DFT results

crystal & symmetry & case & functional & remark & gallium-69 contact hyperfine constant [MHz] & b(⁶⁹Ga) (axial hf term, A∥ = a + 2b) [MHz] \\
\hline
wurtzite GaN & P6₃mc & Mn–As complex (Mn(Ga)–As(N)), charge 0, spin 2, about C3v symmetry, nucleus: Ga with 4 N at 1.92 to 1.96 Å, 3.26 Å from the atom with the most spin, mean of 6 alike & HSE06 & the isotropic part lacks core polarization & 16.7 & 1.04 \\